DFT results

c-Si, Au_Si-Li_i associate, total magnetization (μB): 3 for q = +1, 2 for q = 0
functional: HISS
remark: the spin is unsure; such barriers missed their lab check, and real ones can be far lower
non-radiative electron-capture barrier by Marcus theory, starting from charge state +1: 1.85 eV
Marcus-theory energy barrier to hole capture, initial charge 0: 0.17 eV

β-Ga2O3 (C2/m), N on O's site next to a vacancy of Ga, on the Ga site with 4 O neighbours at a mean 1.84 Å and the O site with 3 Ga neighbours at a mean 1.87 Å, net spin 0 μB at charge -2 and 1 μB at charge -3
functional: HISS
remark: one charge is never the lowest (negative U); a lower electronic state was found; the pair isn't bound at some charges; one vibration describes it poorly; from an extrapolated curve; such barriers missed their lab check, and real ones can be far lower
non-radiative electron-capture barrier by Marcus theory, starting from charge state -2: 0.21 eV

3C-SiC (F-43m), Mn on Si's site, net spin 3 μB at charge 0 and 4 μB at charge -1
functional: DD-r²SCAN
remark: such barriers missed their lab check, and real ones can be far lower
non-radiative electron-capture barrier by Marcus theory, starting from charge state 0: 0.19 eV
Marcus-theory energy barrier to hole capture, initial charge -1: 1.52 eV

diamond (C), Pt_C defect, total magnetic moment 0 μB for q = 0 and 1 μB for q = -1, metastable configuration at q = -1
functional: hybrid DFT (HSE06)
remark: the spin is unsure; such barriers missed their lab check, and real ones can be far lower
non-radiative electron-capture barrier by Marcus theory, starting from charge state 0: 2.36 eV

monoclinic ZrO2 (P21/c), Fe_Zr defect, total magnetization (μB): 5 for q = -1, 4 for q = -2
functional: DD-r²SCAN
remark: such barriers missed their lab check, and real ones can be far lower
non-radiative electron-capture barrier by Marcus theory, starting from charge state -1: 0.30 eV